Calculated properties

[HISS] trichromium silicide [Pm-3n, no. 223], sodium substituting for silicon, 1/8 substitution: density of states N(E) averaged over approximately E_F ± 0.4 eV = 0.496 states/eV per atom
[DFT-LDA] RbNa2AuO2 [Pnnm, no. 58]: theoretical bandgap energy = 2.0 eV
[HSE] Li4OBr2 [I4/mmm, no. 139], (1 0 0) surface plane, thickness t = 7.8 Å: theoretical bandgap energy = 5.3 eV
[r²SCAN] Mn2CoAl [F-43m], Mg substituting for Al, 1 in 8 (remark: doubtful: the run may have ended in a false, metastable or unconverged electronic or spin state): cell spin magnetic moment = 63 Bohr magnetons, largest single-site spin moment (m_max) = 3.666 Bohr magnetons
[r²SCAN+SOC] HfNbN2 [Pbcm, no. 57], neutral hafnium-on-niobium antisite, 32-atom supercell, referenced to the pure elements (remark: doubtful: it includes the strain energy of another functional's geometry): E_f = -1.1 eV
[GGA-PBEsol] KAg2PSe4 [I-42m, no. 121], (1 0 0) surface plane, thickness t = 10.3 Å: VBM depth below vacuum = 4.6 eV
[r²SCAN] Sc4IrCoNi2 [R-3m, no. 166], titanium substituting for scandium (8-fold site), 1/16 substitution: unit-cell parameter a = 4.451 Å, unit-cell edge length c = 21.78 Å, average bond length at the dopant site (8 nearest neighbors) = 2.634 Å, relative change in volume per atom = -0.827 %
[BEEF-vdW] Ru3PtPd2Si3 [Pm, no. 6], silver substituting for platinum, 1/4 substitution: density of states N(E) averaged over approximately E_F ± 0.4 eV = 0.708 states/eV per atom
[GGA-PBEsol] Fe5Co6Ga [Immm, no. 71], (0 0 1) surface plane, thickness t = 17.9 Å: mean nearest-neighbour distance = 2.397 Å, slab thickness between the outermost nuclei = 15.98 Å, minimum atomic pair distance r_min = 2.325 Å
[HSE] Cd4Zn3Se2Te5 [R3m, no. 160]: theoretical maximum bandgap in the neighbourhood of the Fermi energy = 1.181 eV, theoretical ε(lowest unoccupied) − ε(highest occupied) = 1.181 eV
[optB88-vdW] La2ScPt3Si4 [P-4m2], neutral Sc-on-Pt antisite (4-fold site), 30-atom cell: density of states N(E) averaged over approximately E_F ± 0.4 eV = 0.429 states/eV per atom
[r²SCAN] calcium ruthenium trioxide [R-3c, no. 167] (remark: doubtful): frequency of the lowest Γ-point optical mode (negative values denote imaginary frequencies) = 42.48 cm^-1
[GGA-PBEsol] Sr4TiCoO8 [Cmmm], N substituting for O (next to 1 Co), 1 in 16: ΔE_sub = 4.1 eV
[vdW-DF3-opt1] La2Ir3Ga [R-3m, no. 166], neutral missing lanthanum atom, 24-atom supercell, referenced to the pure elements (remark: doubtful: it includes the strain energy of another functional's geometry): E_f = 2.6 eV
[HSEsol+SOC] InAlPSb [R3m, no. 160], (11-20) surface plane, thickness t = 6.3 Å: electron affinity = 4.6 eV
[TASK] MgHg3S4 [P-43m, no. 215]: theoretical maximum bandgap in the neighbourhood of the Fermi energy = 1.477 eV, theoretical ε(lowest unoccupied) − ε(highest occupied) = 1.477 eV